RPBE//rev-vdW-DF2 predicts that the reaction Rh(cod)(Cp)* → Rh(cyclo[CCH2CH2CHCHCH2CH2CH])(Cp)* + H* on Rh(100) (cod: 1,5-cyclooctadiene) (remark: only an estimate, as no saddle converged) has a forward activation barrier from the adsorbed reactant of 0.94 eV and a transition-state energy relative to the gas-phase reactant of 0.67 eV.

RPBE//rev-vdW-DF2 predicts that AlH3(N(CH3)3)* → AlH3* + N(CH3)3* on Ir(111) precovered with 6.8 Cl per nm² (surface cell area 1.03 nm²) (remark: an adsorbed state may be short-lived; it may split as it lands; only an estimate, as no saddle converged) has a forward activation barrier from the adsorbed reactant of 1.25 eV.